compound & symmetry & case & method & remark & result \\
\hline
Sr2Cu4Ga3Sn & P-4m2, #115 & palladium replacing copper (site 3 of 3), 6.25% Pd & r²SCAN+SOC & - & density of states within about 0.4 eV of the Fermi level 0.426 states/eV per atom \\
LaAu2ZnGa(100) & I-4m2, #119 & 4.3 Å film & r²SCAN & - & calculated band gap 0.0 eV \\
calcite calcium carbonate & - & - & SG4 & - & calculated widest gap near the Fermi level 5.044 eV; calculated gap between filled and empty levels 5.044 eV \\
Ti5Ru3(110) & P4/mmm, #123 & 8.6 Å film & r²SCAN+SOC & doubtful: it includes the strain energy of another functional's geometry & surface energy 2.4 J/m² \\